Simulation summary

the reaction SiIN(C(CH3)(NCH3))(CH3)* → Me-amd* + SiI* on Sc/Si-terminated ScSi(010) (axes c < a < b) (Me-amd: N,N'-dimethylacetamidinate) was studied in harmonic transition-state theory on optB88-vdW//rev-vdW-DF2 (remark: the same calculation in rev-vdW-DF2 missed its lab check on barriers; the path may rise further; the barrier may be far too high, as the path may not begin at the reactant's lowest pose; only an estimate, as no saddle converged; further bonds break past the saddle), where its log10 of the forward rate coefficient in s⁻¹ at 200 °C equals 1.4, its log10 of the forward rate coefficient in s⁻¹ at 300 °C equals 3.3, its log10 of the forward rate coefficient in s⁻¹ at 400 °C equals 4.7 and its log₁₀(k_−1/s⁻¹), reverse step, per site with θ = 1 for each reacting adsorbate, T = 300 °C equals -9.6. the surface reaction CH₃C(CH₂)NC(CH₂)NCH(CH₂)CH₂_ads → CH₂CH(CH₂)NC(CH₂)NC(CH₂)CH₂_ads + H_ads on NiSi(010) terminated by both Ni and Si atoms (axis convention b < a < c) was studied in r2SCAN+rVV10//rev-vdW-DF2 (remark: the same calculation in rev-vdW-DF2 missed its lab check), where its forward activation barrier from the adsorbed reactant equals 0.68 eV. Within HSE06, a B–Mg defect pair (B_Ga–Mg_Ga) in hexagonal gallium(III) nitride (charge 0, spin 1/2, about C1 symmetry, nucleus: Ga with 4 N at 1.88 to 1.95 Å, 1.94 Å from the atom with the most spin) is found to have a ⁶⁹Ga quadrupolar coupling constant CQ of -19.5 MHz, a quadrupole asymmetry parameter of 0.84, an atomic spin population (Voronoi partitioning) of -0.005 electrons, a s-orbital spin population in the atom's PAW sphere of -0.005 electrons, a l = 1 component of the spin population in the atom's PAW sphere of -0.011 electrons and a d-orbital spin population in the atom's PAW sphere of 0.009 electrons. the one-electron, one-H⁺ reduction of [VOF₂(H₂O)₃] to [VF₂(OH)(H₂O)₃] in aqueous solution was studied in PBE0-D3(BJ)/SMD//B3LYP-D4 with 12 explicit outer waters (remark: the method's mean absolute error on like measurements is 0.19 V), where its E⁰ vs. standard hydrogen electrode equals 0.55 V. Within optB86b-vdW on r2SCAN geometries, a Zr substitutional on Nb (Zr_Nb) in niobium trialuminide (space group I4/mmm, #139) (remark: not checked against measurements) is found to have a solution energy of Zr relative to bulk Zr and bulk Nb of -0.04 eV. Within r²SCAN, Ag_Al at the Σ5 (310)[001] STGB in L1₂ Al₃Sc (A = 1.06 nm² per solute) (remark: not checked against measurements) is found to have an energy change on moving the solute from a substitutional site in bulk Al₃Sc to the most stable segregation site of -0.55 eV. The band of the bend of SiH bonded to three Si (4 modes per cell) at the reacting site after the step SiHCl3(g) → SiHCl2* + Cl* (at two neighbouring top atoms (bare Si and bare Si)) on (111)-oriented silicon with hydrogen surface termination outside the reaction site (simulation cell of 1.2 nm²) was studied in PBEsol (remark: not checked against measurements; the product may have lower forms; rough, from few k-points), where its IR band intensity per simulation cell (sum over both field directions parallel to the surface) equals 1200 km/mol. Within r²SCAN, a Ga atom (bonded to 4 O; 3.10 Å from the defect) at interstitial H (charge +1; as a hydroxyl; nearest metals Ga at 2.3 Å, Ga at 2.8 Å, Ga at 2.9 Å, Zn at 2.9 Å and Ga at 3.1 Å) in non-crystalline Ga-Zn oxide of metal composition Ga:Zn = 5:1 (remark: not checked against measurements; a learned potential made the glass; without the cell's charged background, about 0.2 eV higher per unit of positive charge; with the core hole its sign may differ) is found to have an initial-state Ga 1s binding energy relative to the average for gallium in the defect-free film of 0.28 eV and an initial-state Ga 1s core-level binding energy shift relative to the same atom in the defect-free structure of 0.04 eV. A Ga atom (bonded to 5 O at 1.85 to 2.07 Å) in non-crystalline Ga-Zn oxide of metal composition Ga:Zn = 2:1 (sample 3, generated by quenching, no defect introduced) was studied in LAK on r2SCAN geometries (remark: such values missed their lab check; a learned potential made the glass), where its ⁷¹Ga NMR quadrupolar coupling parameter C_Q equals 19.4 MHz. Within HSE06-D3(BJ)//r2SCAN+rVV10 with a ωB97M-V cluster correction, the reaction O-H* + LaCp3 → O-La(C5H5)2* + CpH (first ligand exchange) on (101) face of α-cristobalite (SiO₂) bearing 4.9 single silanols (≡Si–OH) per square nanometre (simulation cell of area 1.63 nm²) (remark: r2SCAN+rVV10 missed its lab check on barriers; the path ends above the lowest product, and the step's own rise may be far lower) is found to have an overall barrier for reaction and desorption, taken as the largest uphill energy difference from any earlier to any later state of 1.34 eV. Within r2SCAN+rVV10//rev-vdW-DF2, Mo(N(CH3)2)4 adsorbed on Si-terminated tetragonal MoSi2(112) precovered with 6.1 Cl per nm² (A = 1.65 nm²) (remark: the same calculation in rev-vdW-DF2 missed its lab check on clean surfaces; the surface itself rearranges; includes a transfer of charge that depends on the cell, and is probably overstated; an adsorbed state may be short-lived; the search may have missed a lower arrangement of the layer; may include a further rebuilding of the surface; the clean surface was searched harder than the layer; it binds differently on the clean surface) is found to have a change in E_ads with respect to the pristine surface (positive = less strongly bound) of 1.32 eV. a short-circuited TiN(111)/Hf₀.₅Zr₀.₅O₂(001)/TiN(111) capacitor with a polar Pca2_1 film and Ti-terminated electrodes (8-cation-plane film, ordered alloy, TiN (rock salt) strained in-plane to the film, abrupt interfaces, single domain, P referenced to cubic fluorite, Mo replacing the metal in the electrode's interfacial plane at the top interface, P pointing toward the top interface) was studied in r2SCAN+rVV10 (remark: not checked against measurements), where its out-of-plane polarization at the film center normalized to the bulk value equals 114 %. Within HISS, Au on Ti's site in tetragonal SrTiO3 (space group I4/mcm) (net spin 0 μB at charge -1 and 1 μB at charge -2) (remark: one charge is never the lowest (negative U); depends on the cell's size; may include a distortion of the host itself; this method missed its lab check) is found to have a double acceptor level (2-/-) above Ev of 2.95 eV and a double acceptor level (2-/-) below Ec of 1.11 eV. An Ir substitutional on Zr (Ir_Zr) in monoclinic zirconium oxide (space group P2₁/c, #14) (total magnetic moment 0 μB for q = -1 and 1 μB for q = -2) was studied in HSE06 (remark: a lower electronic state was found; one charge is never the lowest (negative U); one vibration describes it poorly; the host also self-traps holes; such values missed their lab check), where its free-to-bound emission linewidth at 0 K (hole capture in charge state -2) equals 0.38 eV. Within PBEsol on r2SCAN+rVV10 geometries, a (100)-cut slab of alpha-PbO₂-type TiO₂ (Pbcn) with 6 cationic layers and vacuum on both sides (orientation given for a 4.5 × 5.5 × 4.9 Å bulk cell, each surface carrying 3 adsorbed H₂O per 27 Å²) (remark: the same calculation in r2SCAN+rVV10 missed its lab check) is found to have a γ_surf (mean of both faces, relative to the crystal and free H2O at 0 K) of -0.5 J/m2 and a total-energy change on adsorption per H₂O added to the pristine slab (negative if stabilizing) of -1.001 eV. β-Ga2O3 (C2/m) with Pb on 8.33% of the Ga sites (3.2×10²¹ cm⁻³) (periodic array of neutral dopants, site beside 6 O, at the undoped r2SCAN lattice, site symmetry m, no spin-orbit coupling) was studied in LAK on r2SCAN geometries (remark: not checked against measurements; its carriers are neither clearly free nor bound), where its mag. moment/dopant equals 0.97 Bohr magnetons, its magnetic moment of the lead atom equals 0.36 Bohr magnetons and its mag. moment on the atoms bonded to Pb equals 0.59 Bohr magnetons. Within rev-vdW-DF2, the surface reaction HCOOH(ads) → COOH(ads) + H(ads) on Ir(211) precovered with 1.6 ethylcyclopentadienyl groups per nm² (A = 1.82 nm²) (remark: this method missed its lab check on clean surfaces' barriers; the clean surface's cell may differ in width; the clean surface's value is doubtful) is found to have a TS energy shift, covered minus clean surface, gas-referenced of 0.26 eV. An O atom (bonded to 1 In and 2 Ga; 3.12 Å from the defect) at an O vacancy (charge 0; the missing O was bonded to 2 In and 2 Ga; nearest metals In at 2.0 Å, Ga at 2.0 Å, Ga at 2.4 Å, In at 2.9 Å and In at 3.4 Å) in non-crystalline In-Ga oxide of metal composition In:Ga = 1:1 was studied in LAK on r2SCAN geometries (remark: such values missed their lab check; a learned potential made the glass), where its NQCC C_Q for ¹⁷O equals 5.54 MHz. Within r2SCAN+rVV10, a C atom (in a molecule with no bond to the surface; bonded to 3 H and C; one of 2 alike) of intact adsorbed tricarbonyl(2,3-dimethylbutadiene)ruthenium on (0001)-oriented α-Al₂O₃ with its surface hydroxylated to 15.3 bridging OH per nm² (adsorption density 0.73 nm⁻²) is found to have a C-H bond length (min) of 1.09 Å, a distance from C to its farthest bonded H neighbor of 1.10 Å, a r(C-C) of 1.50 Å and a height h above the top non-H atom of the adsorbate-free slab of 3.2 Å. The reaction PH3(g) → PH2* + H* (dissociative adsorption; PH2 goes to the Ga atom and H to the Sb atom) at two bonded surface atoms (bare Ga and bare Sb) on clean GaAs(110) (1.35 nm² cell) was studied in RPBE//r2SCAN+rVV10 (remark: r2SCAN+rVV10 missed its lab check on barriers), where its Ea from the adsorbed state equals 1.36 eV, its relative energy of the transition state (zero = separated reactants) equals 1.20 eV and its barrier for the reverse reaction equals 0.53 eV. inward diffusion of F at the Rh(100) surface (the most weakly bound atom of an adsorbed layer of 10.4 F atoms/nm² (6 per cell), with the others left on the surface, from its most stable site on the surface to that up to 2.15 Å deep) was studied in rev-vdW-DF2 (remark: not checked against measurements; rough, as the saddle is mainly a motion of other atoms; the saddle leads to a state with another adatom moved), where its ΔE_ZPE (transition state minus initial state) equals 0 eV and its frequency prefactor evaluated at 300 °C equals 2.2e+12 s⁻¹. Within r2SCAN+rVV10 + spin-orbit coupling, the Fe adatom defect in free-standing monolayer MoTe₂ (2H phase) (remark: the same atoms are lower as another defect; such values missed their lab check) is found to have a donor level (0/+) above Ev of 0.40 eV, a donor level (0/+) below Ec of 0.64 eV, a (+1/0) charge transition level relative to the vacuum level of -4.55 eV, an acceptor level (-/0) above Ev of 1.27 eV, an acceptor level (-/0) below Ec of -0.23 eV and a (0/-1) charge transition level relative to the vacuum level of -3.68 eV. Within DD-RSH-CAM, a Nb substitutional on Zn (Nb_Zn) in MgZn₃Se₄ (space group P4̄3m, #215) (atomically ordered alloy) is found to have a zero-phonon line for electron capture in charge state +2 of 2.57 eV, a relaxation energy for electron capture in charge state +2 of 0.35 eV, an average phonon energy for electron capture in charge state +2 of 28 meV, a Huang–Rhys factor (lower bound) for electron capture in the +2 charge state of 12.6, a classical nonradiative multiphonon (NMP) barrier for electron capture in charge state +2 of 3.49 eV and an Eem (radiative e⁻ capture, initial charge +2) of 2.22 eV. Within RPBE on r2SCAN geometries, Na substituting for Mo in amorphous Mo₂C (mean value over the sites sampled) (remark: not checked against measurements; a learned potential made the glass; only 1 site gave a value; sites were chosen for an easy hop of the host's atom) is found to have a binding energy of the solute–V_Mo pair at neighbouring sites (positive = bound) of 0.42 eV, an Em into a neighbouring V_Mo of 0.14 eV and a vacancy-mechanism activation energy referenced to Mo self-diffusion, ΔEm − Eb with Eb positive for attraction of -0.90 eV. Within HSE06, a Si–Zr defect pair (Si_Hf–Zr_Hf) in hafnium dioxide (space group Pca2₁, #29) (charge -1, spin 1/2, about C1 symmetry, nucleus: O with 3 Hf at 2.08 to 2.14 Å, 2.61 Å from the atom with the most spin) (remark: the electron may be partly the host's own) is found to have a l = 1 component of the spin population in the atom's PAW sphere of 0.023 electrons. Within ωB97M-V/SMD//B3LYP-D4, H₃PO₄-promoted Si–O hydrolysis in water of Si(CH₃)₂F-OSiH₃ (a cluster model of low-k organosilicate glass) (associative pathway, 3 additional explicit waters, etchant concentration 1 mol/L) (remark: this method missed its lab check) is found to have a relative Gibbs energy of the pre-reactive complex (25 °C, separated reactants as zero) of 31.2 kJ/mol, a Gibbs free energy of the first transition state (Si-O bond formation) relative to the separated reactants at 25 °C of 63.7 kJ/mol, a free energy of the adduct intermediate relative to the isolated reactants at 25 °C of 61.1 kJ/mol, a G_rel of the second TS (Si–O bond rupture with 2 H transfers, 25 °C, isolated reactants = 0) of 90.7 kJ/mol and a Gibbs free energy of the product complex relative to the separated reactants at 25 °C of 36.4 kJ/mol. Within ωB97M-V/C-PCM//B3LYP-D4, the aqueous cleavage of the Si-O bond of Si((CH2)3NH2)(OH)2-OSiH3 (a cluster model of a low-k film or a silane's monolayer) by H3PO4 (3 further explicit waters, etchant at 1 mol/L, associative path) (remark: this method missed its lab check; in ωB97M-V/SMD it lies below a neighboring minimum, so is no barrier from that side) is found to have a Gibbs free energy of the first transition state (Si-O bond formation) relative to the separated reactants at 25 °C of 7.5 kJ/mol. A Ta–O defect pair (Ta_Hf–Oᵢ) in HZO (space group Pc, #7) (polar orthorhombic phase, Hf and Zr in alternate (001) planes, charge -2, spin 1/2, about C1 symmetry, nucleus: Ta with 8 O at 2.00 to 2.65 Å, part of the defect and with the most spin) was studied in DD-PBE0 on HSE06 geometries (remark: transition-metal guests' couplings missed their lab check; much of the isotropic part may be the PAW potential's error; the PAW potential made test molecules' isotropic parts too large; the orbital term is left out, and may be large; the isotropic part lacks core polarization), where its isotropic hyperfine interaction parameter for tantalum-181 equals -451 MHz. the transition state of the gas-phase protolysis TaH3Cp2 + HBr → TaH2Cp2Br + H2 (via the spin-singlet route) was studied in ωB97X-D3(BJ), where its Ta···H separation in the bond undergoing cleavage equals 2.57 Å, its Ta–H Mayer BO (bond being broken) equals 0.15, its H···Br separation in the bond undergoing cleavage equals 2.46 Å, its H–Br Mayer BO (bond being broken) equals 0.00, its interatomic distance R(Ta-Br) of the incipient bond equals 3.29 Å and its Mayer bond order of the forming Ta-Br bond equals 0.47. Within RPBE on rescaled r2SCAN geometries, an additional N atom in a-Ta₇₅Si₂₅ (no ZPVE, mean of per-cell values) (remark: not checked against measurements; the glass itself settled at a site, which makes this unsure; a most stable site has a host atom moved to another place, and a lower one may have been missed; for H in metallic glasses such barriers are mostly above the measured ones; a learned potential made the glass) is found to have an Ea,diff of 2.35 eV. ZrO₂ (Pca2₁) doped with Sn at 6.25% of the cation sublattice (epitaxially strained to the (001) plane of the polar phase at +2% biaxial strain, in its own lowest-energy orientation, single Zr₃₀Sn₂O₆₄ SQS) was studied in LDA (remark: not checked against measurements), where its energy above the polar Pca2_1 film equals -10.7 meV per formula unit. a short-circuited Pt(111)/wurtzite Al₀.₆₇Sc₀.₃₃N(0001)/Pt(111) capacitor (8 cation planes thick, ordered alloy with zigzag chains of the rarer cation, fcc Pt strained to fit the film, abrupt single-domain model, polarized from bottom to top, with one added H atom in the layer of cation plane 2 from the bottom, one per 55 Å², neutral cell, planes counted from the interface that the polarization points away from) was studied in r2SCAN+rVV10 (remark: not checked against measurements), where its defect-induced band shift in cation layer 1 with respect to the Fermi level equals -0.22 eV, its defect-induced band shift in cation layer 2 with respect to the Fermi level equals -0.57 eV, its defect-induced band shift in cation layer 3 with respect to the Fermi level equals -0.41 eV, its defect-induced band shift in cation layer 4 with respect to the Fermi level equals -0.36 eV, its defect-induced band shift in cation layer 5 with respect to the Fermi level equals -0.29 eV and its defect-induced band shift in cation layer 6 with respect to the Fermi level equals -0.20 eV.